When a defect pair of a magnesium dopant on a silicon site and the fluorine interstitial (Mg(Si)–F(i)) in 4H-silicon carbide [P63mc, no. 186] (k configuration on the Si sublattice, M(q = +1) = 2 μ_B, M(q = 0) = 1 μ_B) is calculated with DD-r²SCAN (remark: the spin is unsure), the mass-weighted atomic displacement between the relaxed +1 and 0 charge states is 2.13 amu^½ Å and the largest single-atom relaxation between charge states +1 and 0 is 0.43 Å.
We ran HSE on a nitrogen dopant on an oxygen site (N(O)) in magnesium oxide (overall spin moment 0 μB when the defect charge is +3, 1 μB when it is +2) (remark: it has rearranged away from the named sites; one charge is never the lowest (negative U)) and found that its mass-weighted atomic displacement between the relaxed +3 and +2 charge states is 5.11 amu^½ Å and its largest single-atom relaxation between charge states +3 and +2 is 0.85 Å.
We ran r²SCAN on Se on Si's site next to Sn on Si's site in diamond cubic Si [Fd-3m] (net spin 1 μB at charge +1 and 0 μB at charge 0) and found that its mass-weighted atomic displacement between the relaxed +1 and 0 charge states is 0.33 amu^½ Å and its largest single-atom relaxation between charge states +1 and 0 is 0.02 Å.
When a tungsten dopant on an aluminum site (W(Al)) in aluminum nitride (overall spin moment 1 μB when the defect charge is +2, 2 μB when it is +1) is calculated with HSE, the mass-weighted atomic displacement between the relaxed +2 and +1 charge states is 1.68 amu^½ Å and the largest single-atom relaxation between charge states +2 and +1 is 0.10 Å.
When C on O's site next to a vacancy of O in α-quartz SiO2 [P3221] (net spin 1 μB at charge +3 and 0 μB at charge +2, in a metastable form at charge +2) is calculated with DD-r²SCAN (remark: one charge is never the lowest (negative U); a lower electronic state was found; the pair isn't bound at some charges; an unsure charge correction), the mass-weighted atomic displacement between the relaxed +3 and +2 charge states is 11.51 amu^½ Å and the largest single-atom relaxation between charge states +3 and +2 is 1.05 Å.
We ran r²SCAN on a vacant oxygen site (Vac(O)) in zircon-type ZrSiO4 (overall spin moment 0 μB when the defect charge is +2, 1 μB when it is +1) (remark: one charge is never the lowest (negative U)) and found that its mass-weighted atomic displacement between the relaxed +2 and +1 charge states is 6.47 amu^½ Å and its largest single-atom relaxation between charge states +2 and +1 is 0.85 Å.
We ran DD-r²SCAN on a tin dopant on an yttrium site (Sn(Y)) in cubic yttrium oxide [Ia-3, no. 206] (Y site with 6 O ligands, mean bond length 2.28 Å, net spin moment 1 μB when the charge is 0 and 0 μB when it is -1) (remark: one charge is never the lowest (negative U)) and found that its mass-weighted atomic displacement between the relaxed 0 and -1 charge states is 2.75 amu^½ Å and its largest single-atom relaxation between charge states 0 and -1 is 0.30 Å.
When Ti on Hf's site next to a vacancy of O in monoclinic HfO2 [P21/c] (on the O site with 4 Hf neighbours at a mean 2.20 Å, net spin 1 μB at charge -1 and 2 μB at charge -2) is calculated with HSE, the mass-weighted atomic displacement between the relaxed -1 and -2 charge states is 1.66 amu^½ Å and the largest single-atom relaxation between charge states -1 and -2 is 0.15 Å.
When a defect pair of an oxygen dopant on an arsenic site and a vacant arsenic site (O(As)–Vac(As)) in gallium arsenide (net spin moment: 0 μB for charge +2, 1 μB for charge +1, metastable defect configuration for charge +2) is calculated with r²SCAN (remark: one charge is never the lowest (negative U)), the mass-weighted atomic displacement between the relaxed +2 and +1 charge states is 7.69 amu^½ Å and the largest single-atom relaxation between charge states +2 and +1 is 0.63 Å.
When a bismuth dopant on a silicon site (Bi(Si)) in disilicon dinitride oxide [Cmc21, no. 36] (overall spin moment 0 μB when the defect charge is -1, 1 μB when it is -2) is calculated with DD-r²SCAN (remark: it has rearranged away from the named sites; one charge is never the lowest (negative U)), the mass-weighted atomic displacement between the relaxed -1 and -2 charge states is 6.61 amu^½ Å and the largest single-atom relaxation between charge states -1 and -2 is 0.42 Å.
We ran r²SCAN on a defect pair of a carbon dopant on a silicon site and a carbon dopant on a silicon site (C(Si)–C(Si)) in β-silicon nitride [P63/m, no. 176] (net spin moment: 0 μB for charge -2, 1 μB for charge -3, metastable defect configuration for charge -2) (remark: it has rearranged away from the named sites; one charge is never the lowest (negative U)) and found that its mass-weighted atomic displacement between the relaxed -2 and -3 charge states is 3.79 amu^½ Å and its largest single-atom relaxation between charge states -2 and -3 is 0.81 Å.
When a copper dopant on an aluminum site (Cu(Al)) in alpha-alumina [R-3c, no. 167] (overall spin moment 2 μB when the defect charge is 0, 1 μB when it is -1) is calculated with HISS, the mass-weighted atomic displacement between the relaxed 0 and -1 charge states is 1.49 amu^½ Å and the largest single-atom relaxation between charge states 0 and -1 is 0.11 Å.